First-principles data

We ran r²SCAN on the (10-10) surface of Ni2Cu3Al3 in P-62m (16.8 Å film) and found that its surface energy is 2.04 J/m2. When the (100) surface of Au6Cu3Ga2 in P-1 (4.6 Å film) is calculated with LDA (remark: doubtful: it includes the strain energy of another functional's geometry), the surface energy is 1.53 J/m2. When the (1 0 0) facet of ScHf2Si2 in #127 (d_slab = 7.0 Å) is calculated with HSE03+SOC (remark: doubtful: it includes the strain energy of another functional's geometry), the surface energy is 2.14 J/m2. When the (1 0 0) facet of AgCuSb in #139 (d_slab = 6.3 Å) is calculated with r²SCAN, the surface energy is 0.72 J/m2.